Computed values

Yb2Cu2In [P4/mbm] / r²SCAN / mean Bader atomic volume of ytterbium: 17.0 Å^3 / mean Bader atomic volume of copper: 20.8 Å^3 / mean Bader atomic volume of indium: 29.3 Å^3
Cu6As [R-3m] / r²SCAN / mean Bader atomic volume of copper: 11.5 Å^3 / mean Bader atomic volume of arsenic: 16.6 Å^3
Ba4Te3 [R-3m] / r²SCAN+rVV10 / mean Bader atomic volume of barium: 38.1 Å^3 / mean Bader atomic volume of tellurium: 56.5 Å^3
Y2NiRh4As3 [P-4m2] / r²SCAN / mean Bader atomic volume of yttrium: 15.1 Å^3 / mean Bader atomic volume of nickel: 12.9 Å^3 / mean Bader atomic volume of rhodium: 18.6 Å^3 / mean Bader atomic volume of arsenic: 17.6 Å^3
Ca3Pd5Al2 [P4/mbm] / r²SCAN / mean Bader atomic volume of calcium: 13.8 Å^3 / mean Bader atomic volume of palladium: 27.5 Å^3 / mean Bader atomic volume of aluminum: 7.6 Å^3
CaNi5Si2 [Immm] / r²SCAN / mean Bader atomic volume of calcium: 12.4 Å^3 / mean Bader atomic volume of nickel: 13.6 Å^3 / mean Bader atomic volume of silicon: 12.7 Å^3
Mn23B3C3 [R3m] / r²SCAN / mean Bader atomic volume of manganese: 11.1 Å^3 / mean Bader atomic volume of boron: 9.6 Å^3 / mean Bader atomic volume of carbon: 9.8 Å^3
ZrTiSbAs [P-6m2] / r²SCAN / mean Bader atomic volume of zirconium: 15.1 Å^3 / mean Bader atomic volume of titanium: 11.2 Å^3 / mean Bader atomic volume of antimony: 31.2 Å^3 / mean Bader atomic volume of arsenic: 25.6 Å^3
CrAg7 [Fm-3m] / r²SCAN / mean Bader atomic volume of chromium: 13.5 Å^3 / mean Bader atomic volume of silver: 17.7 Å^3
Mg2Au4ZnAl [R-3m] / r²SCAN / mean Bader atomic volume of magnesium: 5.4 Å^3 / mean Bader atomic volume of gold: 25.2 Å^3 / mean Bader atomic volume of zinc: 12.9 Å^3 / mean Bader atomic volume of aluminum: 7.9 Å^3
CaMg2Zn10 [Fmmm] / r²SCAN / mean Bader atomic volume of calcium: 14.2 Å^3 / mean Bader atomic volume of magnesium: 6.3 Å^3 / mean Bader atomic volume of zinc: 19.0 Å^3
Ti5Sb3 [P6_3/mcm] / r²SCAN / mean Bader atomic volume of titanium: 13.1 Å^3 / mean Bader atomic volume of antimony: 28.8 Å^3
CrRu2 [Cm] / r²SCAN / mean Bader atomic volume of chromium: 10.4 Å^3 / mean Bader atomic volume of ruthenium: 14.8 Å^3
RbPtPaS3 [Cmcm] / r²SCAN+rVV10 / mean Bader atomic volume of rubidium: 25.9 Å^3 / mean Bader atomic volume of platinum: 21.2 Å^3 / mean Bader atomic volume of protactinium: 18.5 Å^3 / mean Bader atomic volume of sulfur: 26.4 Å^3
Mg6Ag2Al [Immm] / r²SCAN / mean Bader atomic volume of magnesium: 9.1 Å^3 / mean Bader atomic volume of silver: 41.9 Å^3 / mean Bader atomic volume of aluminum: 47.8 Å^3
Sr2PdSn6 [P-3m1] / r²SCAN / mean Bader atomic volume of strontium: 20.3 Å^3 / mean Bader atomic volume of palladium: 22.7 Å^3 / mean Bader atomic volume of tin: 29.9 Å^3
ThOI [R-3m] / r²SCAN+rVV10 / mean Bader atomic volume of thorium: 21.9 Å^3 / mean Bader atomic volume of oxygen: 12.6 Å^3 / mean Bader atomic volume of iodine: 43.5 Å^3
Y2Te2S [Ibam] / r²SCAN+rVV10 / mean Bader atomic volume of yttrium: 16.0 Å^3 / mean Bader atomic volume of tellurium: 43.1 Å^3 / mean Bader atomic volume of sulfur: 28.0 Å^3
Pd6PtZn2 [P4_2/mnm] / r²SCAN / mean Bader atomic volume of palladium: 15.4 Å^3 / mean Bader atomic volume of platinum: 17.5 Å^3 / mean Bader atomic volume of zinc: 10.9 Å^3
KLiSr2I6 [R3] / r²SCAN+rVV10 / mean Bader atomic volume of potassium: 21.9 Å^3 / mean Bader atomic volume of lithium: 4.5 Å^3 / mean Bader atomic volume of strontium: 20.9 Å^3 / mean Bader atomic volume of iodine: 57.7 Å^3
Hf5Ru6In [Immm] / r²SCAN / mean Bader atomic volume of hafnium: 12.7 Å^3 / mean Bader atomic volume of ruthenium: 20.2 Å^3 / mean Bader atomic volume of indium: 15.9 Å^3
MnNi14Ga [Amm2] / r²SCAN / mean Bader atomic volume of manganese: 10.0 Å^3 / mean Bader atomic volume of nickel: 10.9 Å^3 / mean Bader atomic volume of gallium: 11.3 Å^3
Y2Pd3PtIn2 [P3m1] / r²SCAN / mean Bader atomic volume of yttrium: 15.2 Å^3 / mean Bader atomic volume of palladium: 22.0 Å^3 / mean Bader atomic volume of platinum: 25.3 Å^3 / mean Bader atomic volume of indium: 20.0 Å^3
MgCu4Ga [F-43m] / r²SCAN / mean Bader atomic volume of magnesium: 5.7 Å^3 / mean Bader atomic volume of copper: 14.3 Å^3 / mean Bader atomic volume of gallium: 17.6 Å^3